First-principles data

We ran r²SCAN on SnHgPbZnS4 (Pmm2) (remark: doubtful: the cell and its end members may not have kept one structure) and found that its alloy formation enthalpy from the Pmm2 parent compounds Pb2HgSnS4 and Zn2HgSnS4 is 29.02 meV atom⁻¹.